DFT results

With PBE, we obtain for HoRu3B2 (space group P6/mmm) a bulk modulus of 226 GPa. With r2SCAN, we obtain for TiPN3 (space group C2/c) a bulk modulus of 233 GPa. Calculations on ZnCN2 (space group I-4m2) with r2SCAN+rVV10 yield a bulk modulus of 94 GPa. When AgInSe2 (chalcopyrite, I-42d) is measured, the bulk modulus is 42 GPa. With r2SCAN+rVV10, we obtain for AgInSe2 (space group R-3m) a bulk modulus of 72 GPa. With PBE, we obtain for LaPd2Zn (space group Cmcm) a bulk modulus of 89 GPa. As measured, VB2 (P6/mmm) has a bulk modulus of 322 GPa. Calculations on AlB2-type VB2 (space group P6/mmm) with PBE yield a bulk modulus of 285 GPa. In experiments on RbMnF3 (Pm-3m), the bulk modulus is 67.5 GPa (single crystal, 300 K, from measured elastic constants, sound velocity). With r2SCAN+U, we obtain for RbMnF3 (space group P63/mmc) a bulk modulus of 54 GPa. With r2SCAN, we obtain for NaEu2O3 (space group Immm) a bulk modulus of 95 GPa. Calculations on TlBiO2 (space group P21/m) with r2SCAN+rVV10 yield a bulk modulus of 29 GPa. With r2SCAN+U, we obtain for Ce3AcTe2F8 (space group Pmc21) a bulk modulus of 90 GPa. Calculations on GdCu4In (space group F-43m) with PBE yield a bulk modulus of 100 GPa. With r2SCAN, we obtain for MoCrP2 (space group P63/mmc) a bulk modulus of 137 GPa. Calculations on Sn2(PO4)I (space group Ama2) with r2SCAN+rVV10 yield a bulk modulus of 30 GPa. With r2SCAN, we obtain for B2 YCd a bulk modulus of 62 GPa. With r2SCAN, we obtain for ScTi2AlC4 (space group Immm) a bulk modulus of 215 GPa. With r2SCAN, we obtain for CsNbO3 (space group Pbcm) a bulk modulus of 22 GPa.